{"formula": "underdense amorphous InGaZnO4 of density 4.75 g/cm³", "case": "Ga atom (bonded to 4 O; 3.95 Å from the defect) at an O vacancy holding two H (charge +2; as one H on metal and a hydroxyl; the missing O was bonded to 1 Ga and 2 Zn; nearest metals Ga at 1.8 Å, Zn at 2.5 Å, Zn at 2.8 Å, In at 3.1 Å and Ga at 3.7 Å)", "xc": "r²SCAN", "remark": "such values missed their lab check; a learned potential made the glass", "NQCC C_Q for Ga-71 [MHz]": -16.2, "electric-field-gradient (EFG) asymmetry η": 0.82}
{"formula": "amorphous In-Ga mixed oxide with a molar In-to-Ga ratio of 1:5", "case": "O vacancy holding one H (charge 0; as H on metal; the missing O was bonded to 3 Ga; nearest metals Ga at 1.9 Å, Ga at 1.9 Å, Ga at 2.0 Å, Ga at 3.1 Å and Ga at 3.6 Å)", "xc": "HSE06 on r²SCAN geometries", "remark": "not checked against measurements; a learned potential made the glass; this form is never the stable one in HSE06", "standard deviation of the complete electron paramagnetic resonance line shape from hyperfine coupling to indium, gallium and hydrogen nuclei [mT]": 157.3, "second-moment width √M2 of the full In, Ga and H ESR hyperfine envelope omitting the nucleus with the largest share of M2 [mT]": 8.3, "spin delocalization (participation ratio, fraction of the ~180-atom cell)": 0.018}
{"formula": "model 4 of the SiO2/Si(001) interface", "case": "O atom (bonded to 2 Si at 1.63 to 1.64 Å with an angle of 138°; 3.2 Å from the defect's centre; 0.1 Å into the Si from the interface) at a Si dangling bond (backed by three Si, a centre of the Pb family) (charge 0; spin moment 1 μB; 1.3 Å into the Si from the interface) in a stack", "xc": "r²SCAN ΔSCF on HSE06 geometries", "remark": "atoms' shifts narrowly missed their lab check; one small model of the interface; the mean of any spin-split line; includes this model's interface dipole", "O 1s core-level shift with respect to the mean binding energy in the interior of a-SiO2 without the defect [eV]": -1.13}
{"formula": "a free-standing (001) film of 5 cation layers cut from non-polar orthorhombic (Pbcn) HfO2", "case": "indexed on a 4.9 × 5.7 × 5.2 Å cell, bare", "xc": "LDA on r²SCAN+rVV10 geometries", "remark": "not checked against measurements", "surface energy σ (mean of both faces) [J/m2]": 1.88, "energy with respect to the bulk monoclinic (P21/c) phase [meV per cation]": 841.0, "bulk energy difference ΔE, parent phase minus monoclinic (P21/c) phase [meV per cation]": 184.9, "abs. face-to-face vacuum-level offset [eV]": 0.00}